Simulation summary

- the gas-phase addition MoO2Cl2 + BCl3 → MoO(BCl2O)Cl3: transition-state theory with Eckart tunneling on ωB97M-V//ωB97X-D3(BJ) (remark: not checked against measurements; part of the path wasn't followed, so the barrier may be higher; may be far slower at low pressure) log10 of the rate constant in cm³ molecule⁻¹ s⁻¹ (100 °C, high-pressure limit) -16.9, log10 of the rate constant in cm³ molecule⁻¹ s⁻¹ (200 °C, high-pressure limit) -16.6, log10 of the rate constant in cm³ molecule⁻¹ s⁻¹ (300 °C, high-pressure limit) -16.3, log10 of the rate constant in cm³ molecule⁻¹ s⁻¹ (400 °C, high-pressure limit) -16.1
- Sn/1H-WS2 free-standing monolayer with one S2 double vacancy, both S atoms of a column removed (one Sn atom): HSE06+rVV10 on r2SCAN+rVV10 geometries (remark: the same calculation in r2SCAN+rVV10 missed its lab check) binding energy (at its deepest site, against the free atom, positive if bound) 3.08 eV, energy relative to the free atom (at the transition state for passing through) 1.02 eV, energy relative to an adatom on the pristine sheet (at its deepest site) -2.10 eV, energy relative to an adatom on the pristine sheet (at the transition state for passing through) 2.00 eV
- amorphous Al2O3 with 7.2 OH per nm², reaction O-H* + MoO2Cl2 → O-MoO2Cl* + HCl at a full inhibitor layer of chlorotrimethylsilane (bound by SiMe3Cl + H* → SiC3H9* + HCl; 2.7 per nm²), less one molecule per cell,, 1.11 nm² cell, gas at 10 Pa: transition-state theory on HSE06-D3(BJ)//r2SCAN+rVV10 (remark: not checked against measurements; one patch of a glass that a learned potential made; the slab has a lower form; with estimated vibrations) log10 of the net rate per site in s⁻¹, ignoring competing reactions (250 °C) 1.5, log10 of the net rate per site in s⁻¹, ignoring competing reactions (400 °C) 1.0, log10 of the net rate per site in s⁻¹, ignoring competing reactions (550 °C) 0.7
- CH2CCH adsorbed on Si-terminated CoSi2(111): optB88-vdW//rev-vdW-DF2 (remark: the same calculation in rev-vdW-DF2 missed its lab check) formation energy (against CH4(g) and H2(g)) 3.45 eV